Simulation summary

ZrIr7 (Fm-3m) by rev-vdW-DF2 → calculated band gap 0.00 eV
Hg1 Mg3 Te8 Zn4 (P3m1, No. 156) by PBEsol → mean atomic volume 30.7 A^3/atom
AgSn (Cmcm) by HISS+SOC (remark: doubtful: it relaxed to a cell whose proportions differ from the given one's by over 8%) → mean atomic volume 22.0 A^3/atom
Cu1 Li1 Ni4 (P2/m, No. 10) by HISS → DOS within ~0.4 eV of E_F 0.291 states/eV per atom, DOS spin polarization near E_F -32.17 %, maximum spin magnetic moment on a single atom 0.904 Bohr magnetons
Ag1 Re3 (Cmmm, No. 65) by r²SCAN → density 17.86 g/cc, mean nearest-neighbor separation 2.660 Å, unit-cell parameter a 2.911 Å, b 4.495 Å, c lattice constant 9.473 Å, average distance from the Re site to its first coordination shell 2.855 Å
Cs1 Na1 O2 Zn1 (C2/c, No. 15) by SevenNet-0 (machine-learned potential) → mean atomic volume 17.4 A^3/atom
Cs1 H3 Pd1 (P63/mmc, No. 194) by LDA → ΔH_f -0.36 eV/atom
Cu2 Ga2 S5 (P-3m1, No. 164), on the lattice of Mn2Ga2S5 by r2SCAN+rVV10 (remark: without LO-TO splitting) → ω_max(Γ) 412 cm-1
Al1 K1 S2 (R-3m, No. 166) by PBEsol → compression modulus 59 GPa
Bi2 La2 P1 Sb1 Y2 (P2/m, No. 10), +2.4% biaxial strain in the (100) plane by HSE06 → calculated band gap 0.00 eV
V3 W5 (Im-3m, No. 229), +1.5% biaxial strain in the (110) plane, other dimensions held by PET-OMat-S (machine-learned potential) → strain energy 11.41 meV per atom, avg. in-plane stress (+ = tension) 7.814 GPa
C1 Ga2 Re2 Y1 (P4/mmm, No. 123), on the lattice of YMn2Ga2C by WC → DOS within ~0.2 eV of E_F 0.440 states/eV per atom
CaLaAlGaSi2 (C2/m) by PBEsol → DOS within ~0.4 eV of E_F 0.438 states/eV per atom, shear modulus (VRH average) 50.78 GPa, Hill-averaged Young's modulus 122.0 GPa, max. Γ phonon freq. (computed cell) 451.3 cm-1, E_mix (ref. CaLaAl2Si2 and CaLaGa2Si2, both P-3m1) 1.959 meV per atom, Poisson's ratio (Hill) 0.201
Ca6Al2C (C2/m), on the lattice of Ca6Al2O by HSE06 → calculated band gap 0.00 eV
K4H4Te3S (P1) by HSE06 → calculated band gap 1.31 eV
Z-phase TaCrN by PBEsol+DMFT → largest screened d-shell local moment in the paramagnetic phase 0.135 Bohr magnetons, largest instantaneous d-shell magnetic moment 1.873 Bohr magnetons, effective mass enhancement 1.195